Calculated properties

Formula  Space group  Case  Functional  Remark  Result
alpha-quartz SiO2  -  Ge-C pair (GeSi–CSi), net spin 1 μB at charge +1 and 0 μB at charge 0  DD-r²SCAN  one vibration describes it poorly; such values missed their lab check  Huang–Rhys factor on the q = +1 potential energy surface, starting from the q = 0 structure 79; effective mode energy in charge state +1, one-dimensional +1/0 configuration coordinate 28 meV; Huang–Rhys factor on the q = 0 potential energy surface, starting from the q = +1 structure 43; effective mode energy in charge state 0, one-dimensional +1/0 configuration coordinate 70 meV; emission FWHM at 0 K for electron capture in charge state +1 0.54 eV
C-type Y2O3  -  Ge on the Y site (GeY), on the Y site with 6 O neighbours at a mean 2.28 Å, net spin 0 μB at charge +1 and 1 μB at charge 0  DD-r²SCAN  one charge is never the lowest (negative U); one vibration describes it poorly; from an extrapolated curve; such values missed their lab check  Huang–Rhys factor on the q = 0 potential energy surface, starting from the q = +1 structure 70
diamond-cubic Ge  Fd-3m  S on Ge's site next to Sn on Ge's site, net spin 1 μB at charge +1 and 0 μB at charge 0  HSE06  it has rearranged away from the named sites; one vibration describes it poorly; from an extrapolated curve; such values missed their lab check  Huang–Rhys factor on the q = +1 potential energy surface, starting from the q = 0 structure 44
ordered Hf0.5Zr0.5O2  Pc  H-C pair (H_i–C_O), on the O site with 1 Hf + 2 Zr neighbours at a mean 2.11 Å, net spin 0 μB at charge +1 and 1 μB at charge 0  r2SCAN  a lower electronic state was found; one charge is never the lowest (negative U); one vibration describes it poorly; from an extrapolated curve; such values missed their lab check  Huang–Rhys factor on the q = 0 potential energy surface, starting from the q = +1 structure 81
monoclinic ZrO2  -  Sr on the Zr site (SrZr), net spin 0 μB at charge 0 and 1 μB at charge -1, in a metastable form at charge -1  r2SCAN  one charge is never the lowest (negative U); one vibration describes it poorly; from an extrapolated curve; such values missed their lab check  Huang–Rhys factor on the q = 0 potential energy surface, starting from the q = -1 structure 34; Huang–Rhys factor on the q = -1 potential energy surface, starting from the q = 0 structure 100
α-Al2O3  R-3c  H-Zn pair (H_i–Zn_Al), net spin 0 μB at charge 0 and 1 μB at charge -1, in a metastable form at charge -1  DD-r²SCAN  one charge is never the lowest (negative U); one vibration describes it poorly; from an extrapolated curve; such values missed their lab check  Huang–Rhys factor on the q = -1 potential energy surface, starting from the q = 0 structure 75
ZnO  -  Au on the Zn site (AuZn), net spin 0 μB at charge +1 and 1 μB at charge 0  HSE06  a lower electronic state was found; one vibration describes it poorly; such values missed their lab check  Huang–Rhys factor on the q = +1 potential energy surface, starting from the q = 0 structure 26; effective mode energy in charge state +1, one-dimensional +1/0 configuration coordinate 38 meV; Huang–Rhys factor on the q = 0 potential energy surface, starting from the q = +1 structure 46; effective mode energy in charge state 0, one-dimensional +1/0 configuration coordinate 41 meV
ZnSe  -  vacant Se site (VSe), net spin 0 μB at charge +2 and 1 μB at charge +1  DD-r²SCAN  one charge is never the lowest (negative U); one vibration describes it poorly; such values missed their lab check  Huang–Rhys factor on the q = +2 potential energy surface, starting from the q = +1 structure 97; effective mode energy in charge state +2, one-dimensional +2/+1 configuration coordinate 11 meV; effective mode energy in charge state +1, one-dimensional +2/+1 configuration coordinate 11 meV; emission linewidth at 0 K for hole capture by the +1 charge state 0.28 eV